We ran PBEsol on orthorhombic Zr2Ti2Ag (space group #67) (2/2 superlattice) and found that its formation energy is -0.02 eV per atom. When MgZnS2 (space group P3m1) (3 + 3 superlattice) is calculated with HISS, the volume is 21.0 Å³ per atom. When trigonal Ba2SrBi2 (space group #164) is calculated with PET-OMat-S (machine-learned potential), the formation energy is -0.86 eV per atom. When orthorhombic CaLaCu2Si2Ge2 (space group #38) (1/1 superlattice) is calculated with r2SCAN, the density is 5.579 g/cm³, the mean distance to the nearest neighbour is 2.583 Å, the lattice constant a is 4.089 Å, the lattice constant b is 4.260 Å, the lattice constant c is 17.34 Å and the mean distance from Si to its 3 nearest neighbours is 2.423 Å.